Within r2SCAN meta-GGA, TiRh8Cu3Sn4 (Pm-3m) is found to have an atomic volume of 14.8 Å³/atom.
monoclinic CdSnF$_4$ (Pc) was studied in r²SCAN+rVV10, where its atomic volume equals 14.3 Å³/atom.
rhombohedral SrMnBr$_6$ (R-3) was studied in r²SCAN+U+rVV10, where its atomic volume equals 29.9 Å³/atom.
rhombohedral LiNiSb (R-3m) was studied in DFT (PBEsol), where its atomic volume equals 16.4 Å³/atom.